titanium disilicide (TiSi<sub>2</sub>) (space group Cmcm), O hopping between interstitial positions, fastest direction: [001], at 1 bar H<sub>2</sub>O and 1 bar H<sub>2</sub>, dilute limit, compound formation neglected / RPBE + harmonic transition-state theory on rescaled r2SCAN geometries and vibrations (remark: not checked against measurements; reaching this path from the most stable site may cost more) / log10 permeability in atoms/(m·s) at 100 °C -14.5 / log10 permeability in atoms/(m·s) at 400 °C 0.9 / log10 permeability in atoms/(m·s) at 800 °C 8.3